{"compound": "CrGaF4", "space_group": "No. 15", "method": "r²SCAN", "cell parameter a [Å]": 12.76, "cell parameter along the b axis [Å]": 4.879, "unit cell dimension c [Å]": 5.385}
{"compound": "BaH2TeO2F4", "space_group": "Pmn21", "system": "Bi substituting for Te, 1 in 4", "method": "HSE", "cell parameter a [Å]": 8.384, "cell parameter along the b axis [Å]": 7.082, "unit cell dimension c [Å]": 4.754, "avg. dopant–NN distance (5 neighbors) [Å]": 2.159, "relative change in volume per atom [%]": 0.473}
{"compound": "calcium titanate-type magnesium aluminum oxide", "system": "C-for-O substitution (next to 3 Al), 4.17% C doping", "method": "HSE", "cell parameter a [Å]": 2.802, "cell parameter along the b axis [Å]": 9.183, "unit cell dimension c [Å]": 9.386, "avg. dopant–NN distance (3 neighbors) [Å]": 2.038, "relative change in volume per atom [%]": 1.633}
{"compound": "ordered Cd0.75Zn0.25O", "space_group": "No. 31", "method": "GGA-PBEsol", "cell parameter a [Å]": 7.016, "cell parameter along the b axis [Å]": 6.087, "unit cell dimension c [Å]": 5.575}
{"compound": "TlSe-type In0.5Ga0.5Te", "system": "Cu-for-Ga substitution, on 1 of 8 sublattice sites", "method": "r²SCAN", "cell parameter a [Å]": 8.345, "unit cell dimension c [Å]": 6.847, "avg. dopant–NN distance (4 neighbors) [Å]": 2.658, "relative change in volume per atom [%]": -3.763}
{"compound": "Ta3MoSi2", "space_group": "No. 42", "method": "r²SCAN", "cell parameter a [Å]": 5.042, "cell parameter along the b axis [Å]": 8.603, "unit cell dimension c [Å]": 8.649}
{"compound": "In2Ga4P5As", "space_group": "No. 156", "system": "Pb-for-Ga substitution (site 2 of 4), 6.25% Pb doping", "method": "r²SCAN", "cell parameter a [Å]": 4.017, "unit cell dimension c [Å]": 19.69, "avg. dopant–NN distance (4 neighbors) [Å]": 2.681, "relative change in volume per atom [%]": 2.071}
{"compound": "Sc2CoIn", "space_group": "No. 123", "method": "r²SCAN", "cell parameter a [Å]": 3.289, "unit cell dimension c [Å]": 7.087, "D_calc [g/cm3]": 5.710, "mean nearest-neighbor separation [Å]": 2.849, "shortest nearest-neighbor distance [Å]": 2.766}
{"compound": "Rh2Al5", "space_group": "P63/mmc", "system": "Mo substituting for Rh (12-fold site), 1 in 8", "method": "r²SCAN", "cell parameter a [Å]": 7.901, "unit cell dimension c [Å]": 7.918, "avg. dopant–NN distance (12 neighbors) [Å]": 2.713, "relative change in volume per atom [%]": 1.229}
{"compound": "tetragonal perovskite barium titanium oxide", "system": "S-for-O substitution (next to 1 Ti), 8.33% S doping", "method": "HSE", "cell parameter a [Å]": 3.971, "unit cell dimension c [Å]": 4.363, "⟨d_NN⟩ at the dopant site [Å]": 2.330, "relative change in volume per atom [%]": 6.985}
{"compound": "InAl7P2As6", "space_group": "No. 160", "system": "Sn-for-P substitution (next to 3 Al and 1 In), on 1 of 6 sublattice sites", "method": "r²SCAN", "cell parameter a [Å]": 4.039, "unit cell dimension c [Å]": 79.09, "avg. dopant–NN distance (4 neighbors) [Å]": 2.656, "relative change in volume per atom [%]": 1.605}
{"compound": "In4AlAs3Sb2", "space_group": "R3m", "system": "Se substituting for Sb (next to 4 In), 1 in 8", "method": "r²SCAN", "cell parameter a [Å]": 4.383, "unit cell dimension c [Å]": 53.91, "avg. dopant–NN distance (4 neighbors) [Å]": 2.767, "relative change in volume per atom [%]": -0.145}